When tetragonal Al4Si9P3 (space group #115) is calculated with r²SCAN, the volume is 20.6 Å3/atom.
We ran GGA-PBEsol on FeSi (space group Pm-3m) and found that its volume is 10.2 Å3/atom.
When PuCl2 (space group P42/mnm) is calculated with r2SCAN+rVV10, the volume is 30.3 Å3/atom.
We ran r²SCAN on ilmenite-type TiSnO3 (space group #148) and found that its volume is 16.1 Å3/atom.